DFT results

Q: What does DFT-PBEsol give for the titanium nickel silicide TiNiSi4 (R-3m, no. 166)?
A: The C33 is 300.7 GPa, the C44 is 107.4 GPa, the ν_VRH is 0.263, the longitudinal wave velocity of the polycrystalline aggregate is 7.710 km/s, the speed of sound (shear waves, polycrystal) is 4.374 km/s and the Debye temperature from elastic constants is 594.6 K.